Computed values

W5RuPt4(110) slab (space group P4/mmm), d_slab = 7.7 Å / PBEsol / surface energy per unit area: 3.10 J m-2
CaAu2GaAl(100) slab (space group I-4m2), d_slab = 8.3 Å / HSE06 (remark: doubtful: it includes the strain energy of another functional's geometry) / surface energy per unit area: 0.97 J m-2